Calculated properties

According to r2SCAN, HgCsN3O6 (R3) (-1.5% (0001) biaxial strain) has an elastic strain energy of 1.289 meV per atom and a mean biaxial stress (tension positive) of -0.664 GPa.
At the PET-OMat-S (machine-learned potential) level, Ni8Co2Rh (C2/m) (-0.8% (010) biaxial strain) shows an elastic strain energy of 1.081 meV per atom and a mean biaxial stress (tension positive) of -1.992 GPa.
At the SevenNet-l3i5 (machine-learned potential) level, AuY4AsSe2 (P2/m) (ε_[010] = +0.8%, uniaxial) shows an elastic strain energy of 0.238 meV per atom and a uniaxial stress (+ tensile, − compressive) of 0.372 GPa.
At the EAM (force field) level, Pt5Pd (C2/m) (ε_[010] = -1.5%, uniaxial) shows an elastic strain energy of 2.203 meV per atom and a uniaxial stress (+ tensile, − compressive) of -3.190 GPa.
According to Stillinger-Weber (force field), 6H-ZnS (+1% (10-10) biaxial strain) has an elastic strain energy of 1.144 meV per atom and a mean biaxial stress (tension positive) of 0.913 GPa.
At the PET-OMAD-S+D3(BJ) (machine-learned potential) level, GaSCl (Amm2) (-0.75% (001) biaxial strain) (remark: doubtful: it relaxed to a cell whose proportions differ from the given one's by over 8%) shows an elastic strain energy of 0.683 meV per atom and a mean biaxial stress (tension positive) of -0.635 GPa.
According to r2SCAN, Sc2Ga4AlInO12 (C2) (+2% uniaxial strain along [100]) has an elastic strain energy of 2.329 meV per atom and a uniaxial stress (+ tensile, − compressive) of 3.434 GPa.
At the CHGNet 0.3.0 (machine-learned potential) level, Rh8Ge (I4/mmm) (+3% biaxial strain in the (110) plane, other dimensions held) shows an elastic strain energy of 35.15 meV per atom and a mean biaxial stress (tension positive) of 12.21 GPa.
At the MEAM (force field) level, Fe4CoNi3 (P4mm) (+2% biaxial strain in the (100) plane) shows an elastic strain energy of 9.378 meV per atom and a mean biaxial stress (tension positive) of 6.390 GPa.
According to PBEsol, η-Sn4Au (Ccce) (under +6.75% shear between [100] and [010]) (remark: doubtful) has an elastic strain energy of 1.524 meV per atom.
At the rigid-ion Morse (force field) level, ZrCaSiGeO7 (P1) (under biaxial strain of -2.4% in the (001) plane, other dimensions fixed) shows an elastic strain energy of 17.53 meV per atom and a mean biaxial stress (tension positive) of -9.428 GPa.
According to MACE-MPA-0 (machine-learned potential), Fe3B (Pnma) (+1.5% uniaxial strain along [001], other dimensions held) has an elastic strain energy of 2.052 meV per atom and a uniaxial stress (+ tensile, − compressive) of 4.393 GPa.
According to r2SCAN, AlLaTeSe (Pm) (ε_[010] = -0.75%, uniaxial) has an elastic strain energy of 0.355 meV per atom and a uniaxial stress (+ tensile, − compressive) of -0.534 GPa.
At the OFR2 level, Al5Pt2Ir3 (P4/mmm) (+1% (001) biaxial strain) (remark: doubtful) shows an elastic strain energy of 1.846 meV per atom.
At the PET-OMat-S (machine-learned potential) level, VZr8 (I4/mmm) (+3% (001) biaxial strain) shows an elastic strain energy of 10.92 meV per atom and a mean biaxial stress (tension positive) of 2.944 GPa.
At the rev-vdW-DF2 level, Sn3Zr2Se10 (C2/m) (ε_[010] = -1.6%, uniaxial) shows an elastic strain energy of 2.106 meV per atom and a uniaxial stress (+ tensile, − compressive) of -1.597 GPa.
According to PET-OMAD-S (machine-learned potential), Pb3Si13 (R3m) (+3% strain along the [0001] axis, no transverse cell relaxation) has an elastic strain energy of 8.030 meV per atom and a uniaxial stress (+ tensile, − compressive) of 3.673 GPa.
At the PET-OMat-S (machine-learned potential) level, CuRuMg2 (P4/mmm) (+1% (110) biaxial strain) shows an elastic strain energy of 1.559 meV per atom and a mean biaxial stress (tension positive) of 1.656 GPa.
At the MACE-MPA-0 (machine-learned potential) level, RhSnTe (P21/c) (-1.5% biaxial strain in the (010) plane) shows an elastic strain energy of 4.818 meV per atom and a mean biaxial stress (tension positive) of -2.295 GPa.
At the PBEsol level, In2SrBa2As4 (C2/m) (under biaxial strain of +2.4% in the (001) plane, other dimensions fixed) shows an elastic strain energy of 9.472 meV per atom and a mean biaxial stress (tension positive) of 2.107 GPa.
At the LDA level, alpha-MoTe2 (under +1.5% shear between [11-20] and [0001]) shows an elastic strain energy of 0.471 meV per atom and a shear stress component of 0.409 GPa.
According to SevenNet-l3i5+D3(BJ) (machine-learned potential), CdSbO2F (P2_1/m) (ε_[010] = -2%, uniaxial) has an elastic strain energy of 1.670 meV per atom and a uniaxial stress (+ tensile, − compressive) of -1.677 GPa.
According to PET-OMat-S (machine-learned potential), NiLi2Br5 (Cm) (under biaxial strain of +1.6% in the (010) plane, other dimensions fixed) has an elastic strain energy of 1.042 meV per atom and a mean biaxial stress (tension positive) of 0.359 GPa.
According to PET-OMAD-S+D3(BJ) (machine-learned potential), AuYO2 (P6_3/mmc) (ε_[11-20] = -3%, uniaxial) has an elastic strain energy of 6.988 meV per atom and a uniaxial stress (+ tensile, − compressive) of -4.509 GPa.